First-principles data

## Sr3Al2P4 [C2/c], sulfur replacing phosphorus (S(P)), site 8f at 0.16 0.08 0.58
DFT-HSE06 results
(0/1+) charge transition level above the VBM: 1.93 eV
(0/1+) charge transition level below the CBM: 0.04 eV

## Li8TaNb7O24 [R3], Ta vacancy
DD-RSH-CAM results
remark: further charges may be stable
(0/3+) charge transition level above the VBM: 2.33 eV
(0/3+) charge transition level below the CBM: 3.88 eV
(1-/0) charge transition level above the VBM: 3.06 eV
(1-/0) charge transition level below the CBM: 3.14 eV
(5-/1-) charge transition level above the VBM: 3.15 eV
(5-/1-) charge transition level below the CBM: 3.06 eV

## bixbyite In2O3 [Ia-3], zinc replacing indium (Zn(In))
DFT-HSE06 results
remark: the host may rearrange around Zn_In(+1); shallow levels aren't counted
maximum stable defect charge q: 1 e

## cubic BAs, carbon-arsenic pair (C(As)–As(B))
DFT-r2SCAN results
remark: As_B–C_As(+1) can rearrange into a lower defect; As_B–C_As(0) can rearrange into a lower defect; As_B–C_As can rearrange into a lower defect
(0/1+) charge transition level above the VBM: 0.77 eV

## (100)-oriented LaB6 surface [Pm-3m], terminated by half a plane of La over B
DFT-r2SCAN results
surface energy per unit area: 2.5 J/m²

## B3 BeTe, gallium replacing beryllium (Ga(Be))
DD-RSH-CAM results
remark: further charges may be stable
(1-/1+) charge transition level above the VBM: 2.34 eV
(1-/1+) charge transition level below the CBM: 0.61 eV

## Bi2Ir2O7 [Fd-3m], (111) surface, ending in 3 O over BiIr3
DFT-r2SCAN results
E_vac − E_F: 3.9 eV

## B3 MgTe, tellurium vacancy (V(Te))
r2SCAN+rVV10 with HSE06 band edges results
remark: further charges may be stable
unpaired electron number in the q = +2 state: 0.00
unpaired electron number in the q = 0 state: 0.00
unpaired electron number in the q = -1 state: 1